Calculated properties

At the DFT (r2SCAN) level, neutral antisite Rh on the Ti sublattice in Mg3TiRh4 (R-3m, #166) (32-atom simulation cell) shows an average outward displacement of the defect's nearest neighbors of 0.025 angstrom and a maximum atomic displacement in the host lattice of 0.054 angstrom. At the optB88-vdW level, AuCu5Sn6 (P-3m1, #164) shows a DOS within ~0.4 eV of EF of 0.365 states/eV per atom. At the hybrid DFT (HSE06) level, a neutral Na vacancy in NaLi4NBr2 (R-3m) (32-atom cell) (remark: doubtful) shows a total spin magnetic moment of the cell of 0.000 μ_B and a maximum atom-resolved spin moment of 0.000 μ_B. According to hybrid DFT (HSE06), a thin (010)-oriented layer of Ti2GaGe3 (approximately 11 Å thick, indexed in the ordered unit cell, with Hf on the outermost Ti sites) has a DOS within ~0.2 eV of EF of 0.440 states/eV per atom. According to HSE12s, Si substituting for In in Hf3InN (Cmcm) (1 in 6) has a DOS within ~0.4 eV of EF of 0.389 states/eV per atom. According to DFT (r2SCAN), the (110) surface plane of SrCa3Ge2 (Pmc2_1, #26) (12.8 Å thick film) has an E_surf of 0.8 J/m2. According to DFT (r2SCAN), the (010) surface of TlHgCl3 (Pnma) (4.3 Å film) has an electron affinity (EA) of 3.8 eV. At the DFT (r2SCAN) level, VNiGe (P6_3mc, #186) shows a DOS within ~0.4 eV of EF of 0.867 states/eV per atom, a spin polarization around the Fermi energy of 24.75 % and a maximum atom-resolved spin moment of 0.420 μ_B.